compound & space group & system & method & result \\
\hline
CaCrO4 & I41/amd & (110) surface, no spin & DFT (r2SCAN) & specific surface energy 0.54 J/m² \\
(20-25)-oriented Zr2NiAl3 surface & R-3m & - & DFT (r2SCAN) & specific surface energy 2.08 J/m² \\
(10-11)-oriented BaMg2P2 surface & P-3m1 & - & DFT (r2SCAN) & ionization energy 3.75 eV \\
Rb8Ta6O19 & R-3 & - & hybrid DFT (HSE06) & calculated bandgap energy 4.56 eV \\